Computed values

1. [Sn(H3SiO4)(OH)5]2− in water, octahedral, singlet, ligand bound by 1 O, protonated at O ×3; ligand, in any protonation state: silicate: B3LYP-D4/C-PCM with 12 explicit outer waters mean Sn–O_ligand bond distance 2.087 Å, average Sn–OH bond length 2.092 Å, number of hydrogen bonds accepted from the solute by outer-shell water molecules 6, number of hydrogen bonds accepted from outer-sphere water molecules 11